1. AlN, nearest-neighbor H_i–Li_Al pair, charge 0, spin 1/2, about Cs symmetry, nucleus: Al with 4 N at 1.88 to 1.90 Å, 4.63 Å from the atom with the most spin, mean of 2 alike: hybrid DFT (HSE06) ²⁷Al CQ -2.09 MHz, asymmetry parameter η 0.84, local spin population from Voronoi analysis 0.003 electrons, local p-channel spin population (PAW-sphere projection) 0.002 electrons, integrated d spin density inside the atomic PAW sphere 0.001 electrons